Simulation summary

Crystal, Symmetry, Case, Method, Remark, Result
gas-phase reaction Ge(OEt)4 → GeH(OEt)3 + MeCHO, -, -, PBE0-D3(BJ), not checked against measurements, reaction enthalpy ΔH_r at T = 298 K 110.6 kJ mol⁻¹; ΔS_rxn at 298 K and 1 bar 193 J/(mol K)
4H-carborundum, -, "(O_C + V_C) complex, 4H polytype, charge +1, spin 1/2, on the hexagonal site of C and the quasi-cubic site of C, about Cs symmetry, nucleus: Si with 4 C at 1.88 to 1.93 Å, 3.12 Å from the atom with the most spin, mean of 2 alike", DD-PBE0 on HSE06 geometries, -, Voronoi spin population of the atom 0.006 electrons
polar o-ZrO₂ with 6.25% of the cations replaced by Ba and 3.12% of the O sites left vacant as compensation, -, "(111) thin film under 0% epitaxial strain, equal biaxial, one Zr₃₀Ba₂O₆₂ SQS supercell, single-domain, Cartesian 1 along the longest lattice vector of the polar cell, 3 along +P with fluorite as the zero of polarization", r²SCAN, not checked against measurements, "effective piezoelectric coefficient d33,f of a clamped film along the film normal -6.15 pm/V"
bare Ru(0001) surface, -, "(1-ethyl-1,4-cyclohexadiene)(ethylbenzene)ruthenium adsorbed on a full inhibitor layer of ethanol (bound by EtOH → C2H5O* + ½ H2; 5.7 per nm²), less one molecule per cell,, 1.57 nm² periodic slab model", optB88-vdW//r²SCAN+rVV10, "not checked against measurements; the inhibitors move aside, over an unknown barrier", molecular ΔE_ads (negative for binding) -0.87 eV
low-density amorphous InGaZnO₄ (5.53 g/cm³), -, "In atom (neighbours O at 2.08, 2.12, 2.15, 2.22 and 2.31 Å; H at 1.91 Å; nearest metal Zn at 3.12 Å; 1.91 Å from the defect) at an O vacancy holding two H (charge +2; as one H on metal and a hydroxyl; the missing O was bonded to 4 In; nearest metals In at 2.3 Å, In at 2.3 Å, In at 2.3 Å, In at 2.6 Å and Ga at 3.6 Å)", LAK on r²SCAN geometries, "such values missed their lab check, which had only other elements; a learned potential made the glass", QCC C_Q for In-115 -178 MHz; EFG asymmetry parameter η 0.53
low-cristobalite SiO₂ (101) facet terminated by single silanols at 4.9/nm², -, "surface O atom (bonded to H and Si, and to Mo of the adsorbate; 0.3 Å below the adsorbate-free surface's top heavy atom) beside the adsorbed product of the step O-MoOCl3* + H → O-MoOCl2* + HCl (earlier: MoOCl4 binds at O-H and loses Cl as HCl), adsorbed at an areal density of 0.61/nm²", r²SCAN+rVV10, the product may have lower forms, d_O-H 0.97 angstrom; d_O-Si 1.67 angstrom; length of the O-Mo bond to the adsorbed species 2.35 angstrom
amorphous In-Ga-Zn oxide (In:Ga:Zn = 4:2:3), -, "O atom (bonded to 1 Ga and 2 Zn at 1.90 to 1.94 Å), defect-free, quenched sample 6", r²SCAN with semicore states, such values missed their lab check; a learned potential made the glass, ¹⁷O QCC (C_Q) 3.41 MHz
cubic elemental silver, "Fm-3m, #225", "pair of substitutional In and Zn atoms on the Ag sublattice, separated by 4.13 Å, their lattice sites by 4.11 Å, 4 host atoms adjacent to both, 108-site supercell", RPBE on rescaled r²SCAN geometries, the same calculation in r2SCAN missed its lab check on indium's pairs in Cu and Ag, binding energy (positive for attraction) 0.000 eV
SiH₃SiHSiH₃ on the Ru/Si-terminated CsCl-type RuSi(110) surface, -, -, rev-vdW-DF2, "this method missed its lab check; a bond is so stretched that an adsorbate may be little more than its pieces; some starts fell apart, so it may be short-lived", formation energy referenced to gas-phase SiH₄ and H₂ -3.13 eV
dissociation step *CHCHCCHCHC → *CHCCHCHC + *CH on the (0001) facet of Co, -, -, harmonic transition-state theory on RPBE//rev-vdW-DF2, -, log10 of the forward rate constant in s⁻¹ at 200 °C 3.7; log10 of the forward rate constant in s⁻¹ at 300 °C 5.4; log10 of the forward rate constant in s⁻¹ at 400 °C 6.6; log10 of the backward rate constant in site⁻¹ s⁻¹ at 300 °C and unit coverages 1.7
"fluorinated ZrO₂(001) (monoclinic), 7.5 bridging F nm⁻², after adsorption of 7.5 HF nm⁻²", -, in-plane supercell area: 1.07 nm2, r²SCAN+rVV10, "a rebuilt layer, which a real surface needn't reach", "average Bader charge on added H atoms coordinated to 1 O 0.65 e; d_H-O (avg.), added H bound to 1 O 0.971 angstrom"
cubic yttrium(III) oxide, -, "point defect Ru_Y, at the 8a Wyckoff position with 6 O nearest neighbours, average distance 2.28 Å", G₀W₀@r²SCAN + r²SCAN relaxation energies, less sure for a partly filled d or f shell; the host's gap may be too narrow; not converged with the cell's size; not checked against measurements, (0/1-) defect level above the top of the valence band 4.36 eV
"t-Hf₀.₅Zr₀.₅O₂ (101) slab in vacuum (P42/nmc, 5 cation layers)", -, "planes indexed in a 3.6 × 3.6 × 5.2 Å lattice, alternating hafnium and zirconium planes, 2 F replacing oxygen at each of 1 site(s) per 45 Å² per face", r²SCAN+rVV10, not checked against measurements, mean d(M–O_4c) on the higher-E_vac face 2.21 angstrom; average net Bader charge of O with 4 cation neighbors at the face with the higher E_vac -1.34 e
an O vacancy in amorphous Ga-Zn oxide (Ga:Zn = 1:2), -, "156-atom sample no. 5, Fermi level at the conduction band minimum, against ½O2", HSE06 (relaxed in HSE06), a learned potential made the glass; not checked against measurements, E_f at the most stable site (q = +2) 3.28 eV; E_f at the most stable site (q = 0) 2.91 eV
one Ru adatom on free-standing monolayer 1H-MoS₂ with a 21.8° pentagon-heptagon tilt boundary containing Mo-Mo bonds, -, -, rev-vdW-DF2 on r²SCAN+rVV10 geometries, not checked against measurements; assumes that the spin changes freely; leaving the opening costs more, "ΔE‡ for passage through the sheet, relative to the landing site 1.10 eV"
gaseous In(OH2)⁻, -, "triplet, in loosely held pieces, anion of: aquaindium", ωB97X-D3(BJ), -, In–O distance 3.734 angstrom